Y3Zr2N4 in P-3m1, neutral N vacancy (site 1 of 2), 36-atom cell, from the pure elements
functional: hybrid DFT (HSE06)
remark: doubtful: it includes the strain energy of another functional's geometry
defect formation energy: 4.1 eV

Hf4PdCu in Cmmm, neutral copper vacancy defect, relative to the pure elements, supercell of 36 atoms
functional: DFT (PBEsol)
defect formation energy: 1.3 eV

barium cuprate in P3121, neutral barium vacancy defect, relative to the pure elements, supercell of 36 atoms
functional: DFT (r2SCAN)
defect formation energy: 6.1 eV

BaIr in P63/mmc, neutral iridium vacancy defect (site 1 of 2), in the iridium-rich limit, using a cell of 32 atoms
functional: MS0
remark: doubtful: it includes the strain energy of another functional's geometry
defect formation energy: 1.5 eV

ordered GaSe0.75S0.25 in C2/m, neutral selenium vacancy defect (site 2 of 3), relative to the pure elements, supercell of 32 atoms
functional: r2SCAN+rVV10
defect formation energy: 3.3 eV

HfZr6N7 in C2/m, neutral zirconium vacancy defect (site 1 of 3), relative to the pure elements, supercell of 28 atoms
functional: r2SCAN+D3(BJ)-ATM+SOC
remark: doubtful: it includes the strain energy of another functional's geometry
defect formation energy: 2.9 eV

Ti5P3 in P63/mcm, neutral Ti vacancy (8-fold site), 32-atom cell, P-rich
functional: DFT (r2SCAN)
defect formation energy: -0.4 eV

Ge7C in P-43m, neutral carbon vacancy defect, in the carbon-rich limit, using a cell of 32 atoms
functional: MACE-MPA-0 (machine-learned potential)
defect formation energy: -0.4 eV

Co7Al in Fm-3m, neutral Al vacancy, 32-atom cell, Al-rich
functional: PET-OMat-S (machine-learned potential)
defect formation energy: 2.6 eV

BaTi4S8 in R-3m, neutral titanium vacancy defect (site 1 of 2), relative to the pure elements, supercell of 26 atoms
functional: DFT (PBEsol)
defect formation energy: 5.6 eV

BTO in Amm2, neutral barium vacancy defect, relative to the pure elements, supercell of 30 atoms
functional: DFT (PBEsol)
remark: doubtful
defect formation energy: 9.2 eV

Ti4WAl2C3 in R3m, neutral titanium vacancy defect (site 4 of 4), relative to the pure elements, supercell of 40 atoms
functional: optB86b-vdW
remark: doubtful: it includes the strain energy of another functional's geometry
defect formation energy: 5.3 eV

Sc5CO5 in C2/m, neutral scandium interstitial, relative to the pure elements, supercell of 33 atoms
functional: hybrid DFT (HSE06)
remark: doubtful: it includes the strain energy of another functional's geometry
defect formation energy: -0.1 eV

MgZrPdAg in F-43m, neutral magnesium on the zirconium site, relative to the pure elements, supercell of 32 atoms
functional: PET-OMat-S (machine-learned potential)
defect formation energy: -0.1 eV

ordered Sn0.5Si0.125Ge0.375 in Pmm2, neutral tin vacancy defect (site 4 of 4), relative to the pure elements, supercell of 32 atoms
functional: revTPSS
remark: doubtful: it includes the strain energy of another functional's geometry
defect formation energy: 0.4 eV

Sn2WMo2S10 in P1, neutral tungsten on the molybdenum site, relative to the pure elements, supercell of 30 atoms
functional: hybrid DFT (HSE06)
remark: doubtful: it includes the strain energy of another functional's geometry
defect formation energy: 0.1 eV

PtCu2Al in I-4m2, neutral copper on the aluminum site, relative to the pure elements, supercell of 32 atoms
functional: DFT (PBEsol)
defect formation energy: 1.2 eV

KTlAu2Te2 in P-3m1, neutral potassium interstitial, relative to the pure elements, supercell of 24 atoms
functional: optB88-vdW
remark: doubtful: it includes the strain energy of another functional's geometry
defect formation energy: -0.2 eV

Ta7Mo in Pmmm, neutral tantalum vacancy defect (site 4 of 5), in the molybdenum-rich limit, using a cell of 32 atoms
functional: SevenNet-l3i5 (machine-learned potential)
defect formation energy: 2.7 eV

Mg3Sc3Rh2 in P-62m, neutral magnesium vacancy defect, relative to the pure elements, supercell of 24 atoms
functional: PET-OMat-S (machine-learned potential)
defect formation energy: 1.1 eV

ordered PbS0.625Se0.375 in Pm, neutral lead on the sulfur site (site 1 of 5), relative to the pure elements, supercell of 32 atoms
functional: r2SCAN+rVV10
remark: doubtful: it includes the strain energy of another functional's geometry
defect formation energy: 3.4 eV

Sc3In5 in Cmmm, neutral indium vacancy defect (site 3 of 3), in the indium-rich limit, using a cell of 32 atoms
functional: PET-MAD-S 1.6 (machine-learned potential)
defect formation energy: 1.7 eV

ZrTiAu6 in C2/m, neutral Ti-on-Au antisite (next to 8 Au, 2 Ti and 2 Zr), 32-atom cell, from the pure elements
functional: DFT (r2SCAN)
defect formation energy: 0.1 eV

Au9AgIn2 in P4/mmm, neutral silver interstitial, relative to the pure elements, supercell of 24 atoms
functional: hybrid DFT (HSE06)
remark: doubtful: it includes the strain energy of another functional's geometry
defect formation energy: 3.9 eV

Th3N4 in R-3m, neutral N interstitial, 28-atom cell, N-rich
functional: SOGGA
defect formation energy: 1.6 eV

ordered W0.25Mo0.75S0.5Te1.5 in Imm2, neutral tellurium vacancy defect (next to 3 Mo), relative to the pure elements, supercell of 24 atoms
functional: DFT (r2SCAN)
remark: doubtful: it includes the strain energy of another functional's geometry
defect formation energy: 2.6 eV

CrCuAl in P4/nmm, neutral aluminum on the copper site, relative to the pure elements, supercell of 24 atoms
functional: DFT (PBEsol)
defect formation energy: 0.4 eV

LuPb2SbO6 in C2/m, neutral oxygen interstitial, relative to the pure elements, supercell of 30 atoms
functional: SevenNet-l3i5 (machine-learned potential)
remark: doubtful: the cell's symmetry or starting geometry may have kept it from a lower structure
defect formation energy: 2.7 eV

BaMgS2O8 in R-3, neutral sulfur vacancy defect, relative to the pure elements, supercell of 48 atoms
functional: SevenNet-l3i5 (machine-learned potential)
defect formation energy: 13.6 eV

ordered In0.5Ga0.5P0.25As0.75 in Fmm2, neutral indium interstitial, relative to the pure elements, supercell of 32 atoms
functional: r2SCAN+D4
remark: doubtful: it includes the strain energy of another functional's geometry
defect formation energy: 3.7 eV

TiAuZnGa in Pmmm, neutral gold vacancy defect, relative to the pure elements, supercell of 32 atoms
functional: hybrid DFT (HSE06)
remark: doubtful: it includes the strain energy of another functional's geometry
defect formation energy: 1.8 eV

In6AsSb5 in P4mm, neutral Sb vacancy (site 1 of 5), 24-atom cell, from the pure elements
functional: DFT (r2SCAN)
remark: doubtful: it includes the strain energy of another functional's geometry
defect formation energy: 0.4 eV